Crystal  Symmetry  Functional  Result
CsFeSiO4  P63, hexagonal  DFT-PBE  site magnetic moment (max.) 3.57 Bohr magnetons; volume magnetization μ0M 0.00 T; ferromagnetic stabilization energy relative to the lowest competing magnetic order -33.3 meV per magnetic atom
Mn3Os  I4/mmm, tetragonal  DFT-PBE  site magnetic moment (max.) 2.07 Bohr magnetons; volume magnetization μ0M 0.00 T; spin polarization ratio at the Fermi energy (absolute value) 0.0 %